First-principles data

crystal	space group	system	method	mean radial shift ⟨Δr⟩ of the defect's first neighbours (negative if inward) [angstrom]	largest displacement magnitude among host-lattice atoms [angstrom]
copper(I) tetrathiophosphate	P-43m	neutral missing P atom (V_P), 32-site supercell	DFT (r2SCAN)	0.041	0.112
MgPd₁₂Sc₃	P4/mmm	neutral missing Pd atom (V_Pd) (site 2 of 5), 32-site supercell	DFT (r2SCAN)	-0.028	0.044
CoSn₂Zr₆	P-62m	neutral missing Zr atom (V_Zr) (13-fold site), 27-site supercell	DFT (r2SCAN)	-0.024	0.191
As₂Ga₃Sb	P-4m2	neutral missing Ga atom (V_Ga) (site 2 of 3), 24-site supercell	DFT (r2SCAN)	-0.370	0.531
Au2Zn2In	P4/mbm	neutral In vacancy, 30-atom cell	DFT (r2SCAN)	-0.378	0.872
N₂O₆Zn	Pa-3	neutral missing Zn atom (V_Zn), 36-site supercell	DFT (r2SCAN)	0.099	0.122
Al₄Pt₂TaTi	Pmm2	neutral Ta on the Al site (Ta_Al) (site 2 of 4), 32-site supercell	DFT (r2SCAN)	0.025	0.089
AuGa₄Pt₃Y₂	P-4m2	neutral missing Pt atom (V_Pt) (5-fold site), 30-site supercell	DFT (r2SCAN)	-0.191	0.202
Hf4GaC2Se	P-6m2	neutral Hf vacancy (site 1 of 2), 32-atom cell	DFT (r2SCAN)	0.123	0.195
TiSnS4	P3m1	neutral Ti vacancy (site 2 of 2), 36-atom cell	r2SCAN+D3(BJ)	-0.152	1.318
AgAl₆Sr	P4/mmm	neutral missing Ag atom (V_Ag), 32-site supercell	DFT (r2SCAN)	-0.164	0.164
AsPd₂	Cc	neutral missing Pd atom (V_Pd) (next to 4 As and 8 Pd), 36-site supercell	DFT (r2SCAN)	-0.114	0.327
InSc	P4/mmm	neutral missing In atom (V_In), 32-site supercell	DFT (r2SCAN)	-0.025	0.086
Al₂NiRh	P4/mmm	neutral Rh on the Al site (Rh_Al) (site 1 of 2), 24-site supercell	DFT (r2SCAN)	0.031	0.095
Mg2Hg4Se3Te3	P1	neutral Mg vacancy (next to 3 Se and 1 Te), 36-atom cell	DFT (r2SCAN)	-0.144	0.321
AuCu₂Mg	P4/mmm	neutral missing Cu atom (V_Cu), 32-site supercell	DFT (r2SCAN)	-0.005	0.153
Cd₆SSeTe₄	P3m1	neutral missing Cd atom (V_Cd) (site 6 of 6), 36-site supercell	DFT (r2SCAN)	0.155	0.271
FeTa2S6	C2/m	neutral S vacancy (site 2 of 3), 27-atom cell	r2SCAN+rVV10	0.086	1.341
Nb₅Ta₆	C2/m	neutral Nb on the Ta site (Nb_Ta) (site 1 of 3), 33-site supercell	DFT (r2SCAN)	-0.009	0.020
Ta2NbO6	P42/mnm	neutral Nb vacancy, 36-atom cell	DFT (r2SCAN)	0.092	0.117
Mg₁₁PtSr	P-1	neutral Pt on the Mg site (Pt_Mg) (next to 8 Mg and 2 Pt), 26-site supercell	DFT (r2SCAN)	-0.127	0.282
Au₄Ba₂GaZn₃	P-4m2	neutral missing Zn atom (V_Zn) (4-fold site), 30-site supercell	DFT (r2SCAN)	0.068	0.108
Cu₃PdPt₂	P4/mmm	neutral missing Cu atom (V_Cu) (next to 4 Cu, 4 Pd and 4 Pt), 54-site supercell	DFT (r2SCAN)	-0.030	0.072
HgP₂	P-3m1	neutral P on the Hg site (P_Hg), 27-site supercell	rVV10	0.003	0.571
NbRu₆Ta₂Ti₃	I4mm	neutral Ti on the Ru site (Ti_Ru) (site 2 of 3), 24-site supercell	DFT (r2SCAN)	-0.010	0.030
AgPt₁₂Zn₃	P4/mmm	neutral Ag on the Zn site (Ag_Zn) (site 1 of 2), 32-site supercell	DFT (r2SCAN)	0.032	0.050
IrPt₂Sc₄Zn	R-3m	neutral Sc on the Pt site (Sc_Pt), 32-site supercell	DFT (r2SCAN)	0.112	0.181
In₃Mg₃NiRh₂	P-62m	neutral Mg on the Rh site (Mg_Rh), 27-site supercell	DFT (r2SCAN)	0.106	0.268
Ge₅Si₄Sn₇	P1	neutral Sn on the Ge site (Sn_Ge) (next to 1 Ge and 3 Sn), 32-site supercell	DFT (PBEsol)	0.122	0.276
Mo₂Se₃Te	Pm	neutral missing Mo atom (V_Mo) (next to 2 Mo, 5 Se and 1 Te), 24-site supercell	r2SCAN+D3(BJ)	-0.129	1.086
Mg₄Pd₃	R-3	neutral missing Pd atom (V_Pd), 28-site supercell	DFT (r2SCAN)	0.004	0.191
Cd₄STe₃	R3m	neutral missing Cd atom (V_Cd) (site 3 of 4), 32-site supercell	DFT (r2SCAN)	-0.004	0.389